Simulation summary

GaNiIrFe in F-43m by SevenNet-0 (machine-learned potential) (remark: doubtful: the cell is unstable against strain in DFT) → Voigt–Reuss–Hill shear modulus 12.69 GPa, modulus of elasticity (Hill average) 37.30 GPa, C11 202.3 GPa, C12 200.5 GPa, C44 38.18 GPa, Poisson's ratio νH in the Hill approximation 0.469
CePt in Pm-3m by PET-OMat-S (machine-learned potential) → Voigt–Reuss–Hill shear modulus 11.22 GPa, modulus of elasticity (Hill average) 32.25 GPa, energy difference ΔE with respect to the Cmcm phase 123.7 meV atom⁻¹, Poisson's ratio νH in the Hill approximation 0.437, longitudinal sound velocity vl (polycrystalline) 2.872 km s⁻¹, polycrystalline shear wave velocity 0.959 km s⁻¹
Ag3Cd2PO6 in C2/m by PBEsol → Voigt–Reuss–Hill shear modulus 32.44 GPa, modulus of elasticity (Hill average) 89.72 GPa, Poisson's ratio νH in the Hill approximation 0.383, longitudinal sound velocity vl (polycrystalline) 4.912 km s⁻¹, polycrystalline shear wave velocity 2.141 km s⁻¹
CdRuBa2N in P4/mmm by SevenNet-0 (machine-learned potential) → Voigt–Reuss–Hill shear modulus 17.26 GPa, modulus of elasticity (Hill average) 46.25 GPa, C11 61.14 GPa, C12 22.35 GPa, C13 32.25 GPa, C33 197.1 GPa
Ir2Ta3Zr3 in Pmm2 by PET-MAD-S 1.6 (machine-learned potential) → Voigt–Reuss–Hill shear modulus 29.20 GPa, modulus of elasticity (Hill average) 82.28 GPa, Poisson's ratio νH in the Hill approximation 0.409, longitudinal sound velocity vl (polycrystalline) 3.724 km s⁻¹, polycrystalline shear wave velocity 1.462 km s⁻¹, Debye temperature from elastic wave velocities 187.4 K
Pt8V in I4/mmm by PET-OMat-S (machine-learned potential) → Voigt–Reuss–Hill shear modulus 71.53 GPa, modulus of elasticity (Hill average) 195.3 GPa, C11 340.4 GPa, C12 164.4 GPa, C13 214.4 GPa, C33 300.6 GPa
Ni2Fe3Pd2 in R3m by SevenNet-0 (machine-learned potential) → Voigt–Reuss–Hill shear modulus 39.03 GPa, modulus of elasticity (Hill average) 105.6 GPa, C11 186.2 GPa, C12 82.17 GPa, C13 54.73 GPa, C33 349.7 GPa
Rb2SBr4 in I4/mmm by MACE-MPA-0+D3(BJ) (machine-learned potential) → Voigt–Reuss–Hill shear modulus 7.88 GPa, modulus of elasticity (Hill average) 19.60 GPa, C11 24.81 GPa, C12 6.60 GPa, C13 7.53 GPa, C33 21.79 GPa
ScLaCd6 in P4/mmm by PET-OMAD-S (machine-learned potential) → Voigt–Reuss–Hill shear modulus 18.37 GPa, modulus of elasticity (Hill average) 49.84 GPa, C11 90.43 GPa, C12 32.39 GPa, C13 51.18 GPa, C33 70.70 GPa
SnNiBaGe2 in I4mm by SevenNet-l3i5 (machine-learned potential) → Voigt–Reuss–Hill shear modulus 20.76 GPa, modulus of elasticity (Hill average) 55.91 GPa, C11 88.79 GPa, C12 49.35 GPa, C13 46.58 GPa, C33 83.67 GPa
In3Ti5 in Cmmm by PET-OMat-S (machine-learned potential) → Voigt–Reuss–Hill shear modulus 34.43 GPa, modulus of elasticity (Hill average) 91.94 GPa, Poisson's ratio νH in the Hill approximation 0.335, longitudinal sound velocity vl (polycrystalline) 4.639 km s⁻¹, polycrystalline shear wave velocity 2.310 km s⁻¹, Debye temperature from elastic wave velocities 290.3 K
RuMn7 in Im-3m by r²SCAN (remark: doubtful) → Voigt–Reuss–Hill shear modulus 50.89 GPa, modulus of elasticity (Hill average) 132.5 GPa, C11 137.2 GPa, C12 98.67 GPa, C44 95.14 GPa, Poisson's ratio νH in the Hill approximation 0.302
Ta4Si3P in R-3m by PET-MAD-S 1.6 (machine-learned potential) → Voigt–Reuss–Hill shear modulus 63.55 GPa, modulus of elasticity (Hill average) 168.3 GPa, C11 240.7 GPa, C12 109.0 GPa, C13 134.7 GPa, C33 199.1 GPa
In6NP4As in P3m1 by r²SCAN → Voigt–Reuss–Hill shear modulus 31.85 GPa, modulus of elasticity (Hill average) 83.08 GPa, C11 116.2 GPa, C12 49.93 GPa, C13 41.10 GPa, C33 140.4 GPa
Pd3Pt2Co in R32 by SevenNet-0 (machine-learned potential) → Voigt–Reuss–Hill shear modulus 48.89 GPa, modulus of elasticity (Hill average) 134.7 GPa, C11 251.5 GPa, C12 169.5 GPa, C13 127.9 GPa, C33 301.1 GPa
ZnMg2BN3 in P6_3/mmc by PET-OMAD-S (machine-learned potential) → Voigt–Reuss–Hill shear modulus 39.45 GPa, modulus of elasticity (Hill average) 106.2 GPa, C11 183.5 GPa, C12 95.33 GPa, C13 57.92 GPa, C33 242.9 GPa